Relaxed structures from a DFT study of Cr on Si's site at the Si core of the Frank partial of vacancy type in SiC (P63mc)

They can include metastable forms and reference structures, such as a clean host or a free molecule. Learned potentials proposed many of the starting structures, and made any amorphous part.

The defect in the dipole's cell (C360CrSi359, charge +2, net moment 4 μB), relaxed in r2SCAN:
720
Lattice="15.9459 -19.0004 0.0069 16.0182 19.0004 0.1043 0 0 12.3107" pbc="T T T"
Si 19.47 -8.439 0.046
C 14.193 -6.49 0.049
C 19.476 -6.553 0.066
Si 15.979 -5.934 0.065
Si 21.229 -5.877 0.071
C 16.026 -4.062 0.098
C 21.24 -4.014 0.089
C 10.708 -3.708 0.069
Si 17.788 -3.443 0.101
Si 22.975 -3.353 0.08
Si 12.548 -3.34 0.099
C 17.866 -1.568 0.135
C 23.088 -1.491 0.092
Si 16.128 -0.938 0.148
Si 21.332 -0.939 0.142
C 8.991 2.872 0.115
C 19.504 3.417 0.134
Si 10.738 3.756 0.148
Si 21.259 3.978 0.122
Si 16.033 4.058 0.141
C 10.689 5.609 0.112
Si 7.116 5.751 0.064
C 21.281 5.839 0.094
C 16.01 5.93 0.115
Si 12.459 6.38 0.114
Si 17.769 6.571 0.107
C 7.127 7.655 0.063
C 12.467 8.256 0.094
C 17.768 8.462 0.087
Si 10.66 8.685 0.085
Si 15.992 9.078 0.088
C 10.662 10.568 0.065
C 12.687 -1.513 0.179
Si 10.984 -0.871 0.241
C 16.127 0.927 0.177
C 21.365 0.909 0.21
Si 14.393 1.551 0.197
Si 19.573 1.551 0.176
C 14.295 3.41 0.154
C 11.045 0.916 0.287
Si 9.237 1.047 0.394
Si 6.334 0.247 1.224
C 7.998 -3.324 1.402
Si 4.458 -2.31 1.423
C 4.495 -0.356 1.356
Si 0.81 0.323 1.446
C 25.356 0.408 1.4
C 16.789 -16.753 1.48
C 18.619 -14.199 1.523
C 13.235 -14.037 1.51
Si 15.035 -13.487 1.519
Si 20.405 -13.515 1.547
C 15.041 -11.571 1.545
C 9.729 -11.09 1.525
Si 13.286 -10.822 1.541
C 7.944 -8.385 1.503
Si 11.514 -8.148 1.541
C 6.165 -5.675 1.478
Si 7.97 -5.232 1.461
C 2.633 -2.902 1.452
Si 24.222 -1.136 1.545
Si 27.277 0.517 1.531
C 6.35 2.287 1.476
Si 2.666 2.882 1.475
C 20.401 -11.588 1.573
Si 18.606 -10.997 1.562
C 18.597 -9.099 1.58
C 13.264 -8.931 1.556
C 23.925 -8.745 1.599
Si 16.828 -8.46 1.576
Si 22.117 -8.309 1.594
C 16.841 -6.57 1.6
C 22.117 -6.441 1.607
C 11.518 -6.265 1.557
Si 18.606 -5.942 1.609
Si 13.338 -5.835 1.59
Si 23.868 -5.724 1.606
C 18.64 -4.067 1.634
C 13.395 -3.984 1.634
C 23.85 -3.907 1.607
Si 15.179 -3.422 1.642
Si 20.387 -3.411 1.634
Si 9.813 -3.021 1.611
Si 25.501 -2.989 1.598
C 29.13 -2.954 1.592
C 30.937 -0.31 1.573
C 27.379 2.521 1.587
Si 29.205 3.029 1.592
Si 8.036 3.316 1.628
Si 23.869 3.833 1.624
C 8.029 5.22 1.616
C 23.93 5.664 1.607
C 18.642 5.928 1.646
Si 25.752 6.02 1.621
Si 9.778 6.103 1.643
Si 20.415 6.505 1.633
C 9.797 7.984 1.626
Si 7.982 8.377 1.604
C 15.122 8.423 1.63
C 20.418 8.387 1.617
Si 23.992 8.728 1.613
Si 13.329 8.944 1.629
Si 18.655 9.076 1.621
C 13.319 10.843 1.61
C 18.643 10.974 1.606
Si 11.51 11.302 1.601
Si 22.201 11.414 1.603
Si 16.859 11.63 1.606
C 11.495 13.224 1.588
C 16.845 13.553 1.59
Si 13.228 14.077 1.592
Si 18.641 14.171 1.581
Si 14.991 16.748 1.573
C 15.272 -1.557 1.685
C 20.473 -1.545 1.673
Si 13.549 -0.917 1.715
Si 18.721 -0.942 1.677
C 13.568 0.925 1.744
C 18.724 0.926 1.709
Si 16.972 1.562 1.705
C 11.679 3.322 1.699
C 16.9 3.437 1.679
C 22.096 3.36 1.677
Si 13.412 3.993 1.687
Si 18.645 4.054 1.672
C 13.371 5.842 1.656
Si 15.125 6.538 1.65
C 9.934 -1.182 1.811
Si 11.834 1.511 1.8
Si 22.196 1.518 1.827
C 8.764 -0.103 2.061
C 7.305 -0.572 2.577
Si 7.179 -2.525 2.896
Si 3.567 0.309 2.93
Si 24.508 1.268 2.875
C 14.049 -16.693 3.023
Si 15.881 -16.096 3.025
Si 8.847 -7.85 3.041
C 8.833 -5.951 3.018
Si 5.312 -4.952 3.01
C 5.347 -3.004 2.971
C 1.733 -0.326 2.973
C 3.589 2.239 3.005
Si 5.4 2.915 3.026
C 15.915 -14.173 3.054
Si 17.713 -13.555 3.066
Si 12.384 -13.296 3.054
C 17.716 -11.638 3.094
C 12.382 -11.385 3.075
Si 15.941 -10.97 3.089
Si 21.263 -10.885 3.121
Si 10.638 -10.565 3.067
C 15.934 -9.076 3.109
C 21.251 -8.998 3.128
C 10.6 -8.676 3.074
Si 14.177 -8.368 3.102
Si 19.471 -8.437 3.124
Si 24.8 -8.045 3.143
C 14.193 -6.49 3.126
C 19.479 -6.549 3.144
C 24.803 -6.175 3.142
Si 15.979 -5.934 3.142
Si 21.234 -5.87 3.147
Si 10.661 -5.576 3.096
Si 26.524 -5.271 3.139
C 10.708 -3.708 3.146
Si 22.991 -3.326 3.137
C 26.497 -3.335 3.135
Si 28.174 -2.347 3.119
C 23.159 -1.416 3.117
C 28.094 -0.276 3.09
Si 29.992 0.354 3.102
C 24.703 3.087 3.113
Si 26.555 3.328 3.137
C 5.384 4.872 3.079
C 26.601 5.247 3.148
Si 7.116 5.75 3.142
C 7.127 7.655 3.14
C 10.665 10.564 3.143
C 21.303 10.847 3.143
C 15.976 10.979 3.148
Si 14.177 11.548 3.146
Si 19.537 11.585 3.142
C 14.152 13.487 3.133
C 19.53 13.506 3.123
Si 15.934 14.182 3.127
C 15.913 16.113 3.113
Si 17.735 16.748 3.096
C 16.026 -4.062 3.175
C 21.251 -4 3.163
Si 17.788 -3.442 3.177
Si 12.548 -3.34 3.177
C 17.864 -1.567 3.21
Si 16.127 -0.937 3.223
Si 21.356 -0.918 3.208
C 16.131 0.928 3.244
C 8.99 2.872 3.193
C 14.294 3.41 3.229
C 19.492 3.421 3.216
Si 10.738 3.756 3.226
Si 21.243 3.994 3.21
Si 16.032 4.058 3.215
C 10.689 5.608 3.189
C 16.01 5.929 3.191
C 21.274 5.852 3.177
Si 23.069 6.341 3.151
Si 12.46 6.378 3.191
Si 17.769 6.572 3.182
C 23.074 8.21 3.151
C 12.469 8.254 3.171
C 17.768 8.462 3.163
Si 10.662 8.683 3.162
Si 21.318 8.959 3.154
Si 15.992 9.077 3.165
C 12.686 -1.513 3.256
Si 10.984 -0.871 3.318
C 21.294 0.916 3.327
Si 14.394 1.552 3.269
Si 19.548 1.553 3.266
C 11.045 0.916 3.363
Si 9.237 1.047 3.471
Si 6.334 0.247 4.302
C 4.497 -0.357 4.434
Si 7.97 -5.232 4.539
C 7.998 -3.324 4.48
C 2.634 -2.903 4.53
Si 4.459 -2.31 4.501
Si 0.797 0.323 4.52
C 25.265 0.452 4.47
C 16.785 -16.754 4.559
C 18.617 -14.201 4.601
C 13.232 -14.04 4.588
Si 15.032 -13.489 4.597
Si 20.404 -13.516 4.626
C 15.04 -11.572 4.623
C 9.728 -11.098 4.601
Si 18.606 -10.997 4.64
Si 13.285 -10.824 4.618
C 13.264 -8.932 4.634
C 7.945 -8.384 4.58
Si 11.514 -8.148 4.619
C 11.518 -6.265 4.635
C 6.165 -5.676 4.556
Si 24.225 -1.114 4.635
C 30.902 -0.31 4.643
Si 27.198 0.531 4.597
C 6.35 2.288 4.554
Si 2.664 2.88 4.553
Si 14.979 16.75 4.648
C 20.401 -11.59 4.651
C 18.597 -9.098 4.657
C 23.924 -8.75 4.678
Si 16.828 -8.46 4.654
Si 22.117 -8.309 4.671
C 16.841 -6.57 4.678
C 22.117 -6.44 4.683
Si 18.607 -5.941 4.686
Si 13.338 -5.835 4.667
Si 23.865 -5.717 4.678
C 18.642 -4.066 4.709
C 13.394 -3.984 4.711
C 23.843 -3.893 4.677
Si 15.178 -3.421 4.718
Si 20.391 -3.409 4.708
Si 9.814 -3.021 4.689
Si 25.498 -2.981 4.676
C 29.115 -2.937 4.663
C 20.484 -1.546 4.736
Si 18.722 -0.941 4.748
C 27.367 2.518 4.663
Si 29.193 3.026 4.671
Si 8.036 3.316 4.706
Si 23.872 3.8 4.67
Si 18.632 4.059 4.748
C 8.029 5.22 4.694
C 23.93 5.646 4.674
C 13.372 5.842 4.734
C 18.637 5.932 4.724
Si 25.752 6.006 4.69
Si 9.778 6.102 4.721
Si 15.126 6.538 4.727
Si 20.407 6.516 4.71
C 9.798 7.983 4.704
Si 7.982 8.374 4.682
C 15.124 8.422 4.708
C 20.414 8.395 4.695
Si 23.993 8.729 4.69
Si 13.33 8.941 4.707
Si 18.653 9.078 4.699
C 13.32 10.839 4.687
C 18.641 10.976 4.684
Si 11.512 11.297 4.682
Si 22.201 11.414 4.68
Si 16.859 11.631 4.683
C 11.498 13.215 4.672
C 16.845 13.553 4.667
Si 13.222 14.082 4.668
Si 18.641 14.17 4.659
C 15.269 -1.555 4.76
Si 13.548 -0.916 4.791
C 13.568 0.926 4.818
C 18.691 0.925 4.788
Si 16.954 1.562 4.783
C 11.679 3.322 4.776
C 16.89 3.438 4.757
C 22.086 3.361 4.752
Si 13.413 3.993 4.764
C 9.935 -1.182 4.889
Si 11.834 1.512 4.876
Si 22.157 1.518 4.921
C 8.765 -0.103 5.138
C 7.306 -0.572 5.655
C 5.348 -3.004 6.048
Si 7.18 -2.525 5.974
C 1.726 -0.326 6.045
Si 3.564 0.308 6.005
Si 24.46 1.27 5.953
C 14.039 -16.695 6.101
Si 15.874 -16.098 6.104
C 15.912 -14.175 6.132
Si 17.711 -13.556 6.144
Si 12.38 -13.3 6.131
Si 10.637 -10.567 6.142
Si 8.847 -7.851 6.119
C 8.833 -5.951 6.096
Si 5.313 -4.952 6.087
C 3.587 2.238 6.083
Si 5.399 2.914 6.104
C 17.715 -11.639 6.172
C 12.381 -11.387 6.152
Si 15.94 -10.972 6.167
Si 21.263 -10.886 6.198
C 15.933 -9.077 6.186
C 21.251 -8.999 6.205
C 10.6 -8.677 6.15
Si 14.177 -8.369 6.179
Si 19.471 -8.438 6.202
Si 24.799 -8.045 6.217
C 14.193 -6.49 6.204
C 19.478 -6.55 6.222
C 24.801 -6.175 6.214
Si 15.978 -5.934 6.219
Si 21.232 -5.872 6.224
Si 10.661 -5.576 6.174
Si 26.521 -5.271 6.217
C 21.247 -4.004 6.239
C 10.708 -3.708 6.224
Si 22.984 -3.325 6.213
C 26.49 -3.337 6.215
Si 28.159 -2.342 6.197
C 23.142 -1.421 6.192
C 28.047 -0.272 6.16
Si 29.965 0.355 6.18
C 24.69 3.089 6.189
Si 26.54 3.323 6.209
C 5.383 4.871 6.157
C 26.597 5.244 6.225
Si 7.116 5.75 6.22
C 21.268 5.863 6.248
Si 23.067 6.341 6.216
C 7.127 7.654 6.219
C 23.074 8.21 6.224
C 12.469 8.254 6.249
C 17.768 8.464 6.242
Si 10.661 8.683 6.241
Si 21.318 8.959 6.231
Si 15.991 9.078 6.243
C 10.665 10.564 6.223
C 21.303 10.847 6.221
C 15.975 10.979 6.226
Si 14.176 11.549 6.222
Si 19.537 11.585 6.22
C 14.151 13.488 6.207
C 19.53 13.505 6.201
Si 15.933 14.183 6.203
C 15.91 16.113 6.186
Si 17.733 16.747 6.171
C 16.024 -4.062 6.251
Si 17.786 -3.443 6.252
Si 12.548 -3.34 6.255
C 17.858 -1.568 6.279
C 12.688 -1.512 6.334
Si 16.122 -0.937 6.298
Si 21.341 -0.922 6.281
C 16.118 0.929 6.323
Si 14.387 1.552 6.347
Si 19.511 1.554 6.337
C 8.991 2.871 6.271
C 14.291 3.41 6.308
C 19.479 3.424 6.289
Si 10.739 3.755 6.304
Si 21.227 4.009 6.274
Si 16.029 4.059 6.294
C 10.69 5.608 6.268
C 16.009 5.93 6.27
Si 12.46 6.378 6.269
Si 17.768 6.573 6.261
Si 10.985 -0.871 6.396
C 11.047 0.917 6.441
C 21.241 0.911 6.396
Si 9.238 1.047 6.549
Si 6.334 0.247 7.379
C 4.495 -0.357 7.51
C 16.782 -16.755 7.636
C 6.165 -5.676 7.633
Si 7.97 -5.232 7.617
C 7.999 -3.324 7.558
C 2.633 -2.903 7.606
Si 4.458 -2.31 7.577
Si 0.796 0.322 7.593
C 25.224 0.45 7.614
C 6.35 2.287 7.632
Si 2.662 2.88 7.631
C 18.617 -14.201 7.678
C 13.228 -14.043 7.667
Si 15.028 -13.491 7.675
Si 20.404 -13.516 7.703
C 15.039 -11.573 7.7
C 20.401 -11.589 7.729
C 9.728 -11.094 7.677
Si 18.605 -10.998 7.717
Si 13.284 -10.824 7.695
C 18.596 -9.1 7.735
C 13.264 -8.932 7.711
Si 16.827 -8.461 7.731
C 7.944 -8.386 7.658
Si 22.116 -8.309 7.748
Si 11.513 -8.149 7.696
C 11.518 -6.266 7.713
Si 13.338 -5.835 7.745
C 23.841 -3.906 7.747
C 29.119 -2.949 7.73
Si 24.194 -1.125 7.72
C 30.906 -0.311 7.71
Si 27.169 0.53 7.696
C 27.356 2.514 7.743
Si 29.183 3.021 7.749
Si 23.856 3.828 7.723
C 23.924 5.663 7.744
C 16.845 13.553 7.743
Si 13.223 14.079 7.742
Si 18.641 14.17 7.736
Si 14.98 16.748 7.722
C 23.925 -8.746 7.757
C 16.839 -6.572 7.755
C 22.115 -6.442 7.76
Si 18.604 -5.944 7.763
Si 23.865 -5.722 7.751
C 18.634 -4.071 7.786
C 13.395 -3.984 7.789
Si 15.179 -3.421 7.797
Si 20.38 -3.418 7.78
Si 9.814 -3.021 7.766
Si 25.487 -2.979 7.751
C 15.273 -1.555 7.84
C 20.452 -1.557 7.797
Si 18.703 -0.941 7.82
Si 8.036 3.316 7.784
C 16.888 3.439 7.837
C 22.065 3.388 7.808
Si 13.412 3.993 7.844
Si 18.632 4.06 7.827
C 8.029 5.22 7.771
C 13.372 5.842 7.813
C 18.638 5.933 7.803
Si 25.75 6.011 7.763
Si 9.778 6.102 7.799
Si 15.126 6.538 7.807
Si 20.41 6.513 7.791
C 9.797 7.983 7.782
Si 7.982 8.376 7.76
C 15.123 8.423 7.786
C 20.416 8.392 7.775
Si 23.992 8.726 7.766
Si 13.329 8.943 7.784
Si 18.654 9.078 7.778
C 13.318 10.843 7.765
C 18.642 10.975 7.762
Si 11.51 11.302 7.762
Si 22.201 11.413 7.758
Si 16.859 11.631 7.761
C 11.494 13.223 7.754
Si 13.55 -0.916 7.871
C 13.569 0.926 7.9
C 18.669 0.925 7.865
Si 22.088 1.545 7.939
Si 16.94 1.563 7.862
C 11.679 3.322 7.855
C 9.936 -1.182 7.967
Si 11.834 1.511 7.956
C 8.765 -0.103 8.216
C 7.305 -0.571 8.732
Si 24.264 1.361 8.934
C 5.347 -3.004 9.126
Si 7.179 -2.525 9.051
C 1.728 -0.326 9.12
Si 3.564 0.308 9.081
C 14.033 -16.699 9.179
Si 15.871 -16.099 9.182
C 15.911 -14.176 9.209
Si 17.711 -13.556 9.221
Si 12.378 -13.299 9.209
C 17.715 -11.639 9.249
C 12.381 -11.385 9.23
Si 15.94 -10.972 9.244
Si 10.636 -10.568 9.219
C 10.599 -8.677 9.228
Si 8.847 -7.851 9.197
C 8.833 -5.952 9.174
Si 5.312 -4.952 9.165
C 23.068 -1.483 9.229
C 28.111 -0.333 9.188
C 3.588 2.238 9.159
Si 5.4 2.914 9.181
C 24.678 3.121 9.238
C 5.383 4.872 9.234
Si 17.733 16.747 9.248
Si 21.263 -10.884 9.277
C 15.933 -9.077 9.263
C 21.252 -8.995 9.284
Si 14.176 -8.369 9.256
Si 19.47 -8.44 9.28
Si 24.798 -8.037 9.298
C 19.475 -6.553 9.3
C 14.192 -6.49 9.281
C 24.799 -6.163 9.296
Si 15.978 -5.934 9.297
Si 21.227 -5.877 9.301
Si 10.661 -5.576 9.251
Si 26.515 -5.256 9.3
C 16.025 -4.062 9.33
C 21.235 -4.015 9.315
C 10.708 -3.708 9.301
Si 17.787 -3.443 9.332
Si 12.549 -3.34 9.332
Si 22.966 -3.347 9.273
C 26.481 -3.309 9.296
Si 28.174 -2.355 9.266
Si 21.298 -0.94 9.331
Si 29.979 0.345 9.255
C 8.991 2.871 9.349
Si 26.523 3.334 9.275
C 26.592 5.254 9.299
C 10.689 5.609 9.346
Si 7.116 5.75 9.297
C 16.01 5.93 9.349
C 21.273 5.852 9.335
Si 23.069 6.335 9.299
Si 12.459 6.379 9.347
Si 17.769 6.572 9.341
C 7.127 7.655 9.296
C 23.075 8.206 9.305
C 12.468 8.256 9.327
C 17.768 8.463 9.321
Si 10.66 8.685 9.318
Si 21.319 8.957 9.311
Si 15.991 9.078 9.321
C 10.662 10.567 9.3
C 21.303 10.846 9.3
C 15.976 10.98 9.303
Si 14.177 11.55 9.3
Si 19.538 11.585 9.297
C 14.152 13.489 9.284
C 19.53 13.505 9.278
Si 15.933 14.183 9.279
C 15.911 16.113 9.261
C 17.863 -1.568 9.365
C 12.688 -1.512 9.413
Si 16.125 -0.937 9.381
C 16.123 0.929 9.411
C 21.214 0.899 9.432
Si 14.39 1.552 9.431
Si 19.497 1.552 9.406
C 14.293 3.41 9.388
C 19.484 3.421 9.369
Si 10.739 3.756 9.382
Si 21.238 3.997 9.352
Si 16.031 4.058 9.375
Si 10.985 -0.871 9.474
C 11.046 0.916 9.52
Si 9.238 1.046 9.627
Si 6.334 0.247 10.456
C 7.998 -3.325 10.635
C 4.495 -0.356 10.588
C 16.786 -16.755 10.711
C 13.232 -14.037 10.744
C 7.944 -8.386 10.736
C 6.165 -5.676 10.711
Si 7.97 -5.232 10.694
C 2.633 -2.903 10.684
Si 4.458 -2.31 10.655
Si 0.803 0.321 10.67
C 23.975 0.756 10.735
C 6.35 2.287 10.709
Si 2.664 2.88 10.707
C 18.618 -14.2 10.755
Si 15.032 -13.488 10.752
Si 20.404 -13.516 10.78
C 15.04 -11.571 10.778
C 20.401 -11.589 10.806
C 9.727 -11.096 10.756
Si 18.605 -10.998 10.795
Si 13.285 -10.823 10.771
C 18.596 -9.1 10.812
C 13.264 -8.931 10.789
C 23.925 -8.745 10.833
Si 16.827 -8.461 10.809
Si 22.121 -8.301 10.827
Si 11.513 -8.148 10.773
C 16.84 -6.571 10.833
C 22.123 -6.426 10.839
C 11.518 -6.265 10.79
Si 18.604 -5.943 10.841
Si 13.338 -5.835 10.823
Si 23.875 -5.689 10.832
C 23.854 -3.845 10.83
Si 9.814 -3.021 10.844
Si 25.497 -2.879 10.827
C 29.123 -2.947 10.813
Si 23.953 -1.081 10.804
C 30.92 -0.313 10.79
Cr 27.311 0.495 10.814
C 27.328 2.593 10.831
Si 29.179 3.021 10.828
Si 23.872 3.805 10.805
C 8.029 5.22 10.849
C 23.928 5.644 10.834
Si 25.75 6.011 10.84
Si 7.982 8.377 10.837
Si 23.992 8.727 10.845
C 13.319 10.843 10.842
C 18.642 10.975 10.84
Si 11.511 11.303 10.836
Si 22.201 11.414 10.836
Si 16.859 11.631 10.838
C 11.497 13.222 10.825
C 16.845 13.553 10.821
Si 13.226 14.08 10.821
Si 18.64 14.171 10.813
Si 14.986 16.747 10.8
C 18.638 -4.069 10.866
C 13.395 -3.984 10.867
Si 15.179 -3.422 10.875
Si 20.387 -3.417 10.865
C 15.273 -1.556 10.919
C 20.474 -1.55 10.896
Si 13.55 -0.916 10.949
Si 18.716 -0.944 10.909
Si 22.127 1.468 10.927
Si 16.958 1.562 10.95
Si 8.036 3.316 10.861
C 11.68 3.322 10.933
C 22.104 3.319 10.884
C 16.896 3.437 10.917
Si 13.413 3.994 10.922
Si 18.639 4.056 10.907
C 13.371 5.843 10.89
C 18.641 5.93 10.882
Si 9.778 6.103 10.876
Si 15.125 6.538 10.884
Si 20.413 6.51 10.871
C 9.797 7.984 10.859
C 15.123 8.423 10.864
C 20.417 8.39 10.854
Si 13.329 8.944 10.862
Si 18.654 9.077 10.856
C 9.935 -1.182 11.044
C 13.568 0.925 10.98
C 18.698 0.924 10.957
Si 11.834 1.511 11.034
C 8.764 -0.103 11.294
C 7.304 -0.572 11.81
Si 7.179 -2.525 12.129
Si 5.312 -4.952 12.243
C 5.347 -3.003 12.203
C 1.73 -0.325 12.201
Si 3.566 0.309 12.16
C 3.589 2.239 12.237
C 14.047 -16.698 12.255
Si 15.879 -16.097 12.257
C 15.915 -14.173 12.286
Si 17.713 -13.555 12.298
Si 12.387 -13.292 12.286
C 17.716 -11.638 12.327
C 12.381 -11.382 12.308
Si 15.941 -10.97 12.322
Si 10.636 -10.566 12.298
C 15.933 -9.076 12.342
C 10.599 -8.677 12.306
Si 14.177 -8.368 12.334
Si 8.847 -7.851 12.274
C 8.833 -5.952 12.251
Si 10.661 -5.576 12.329
Si 30.019 0.342 12.342
Si 24.696 1.359 12.28
Si 5.4 2.915 12.259
C 5.384 4.872 12.312
C 15.913 16.113 12.342
Si 17.735 16.748 12.327
Si 21.264 -10.883 12.352
C 21.252 -8.995 12.359
Si 24.798 -8.037 12.371
C 24.8 -6.161 12.369
Si 26.519 -5.255 12.363
C 26.491 -3.304 12.356
Si 28.196 -2.358 12.363
C 28.2 -0.335 12.386
C 24.679 3.132 12.38
Si 26.569 3.367 12.38
C 26.594 5.269 12.39
Si 23.072 6.336 12.38
C 23.076 8.206 12.383
Si 21.32 8.958 12.388
C 21.304 10.846 12.377
C 15.976 10.98 12.381
Si 14.177 11.55 12.378
Si 19.538 11.585 12.375
C 14.153 13.489 12.363
C 19.53 13.506 12.356
Si 15.934 14.183 12.358
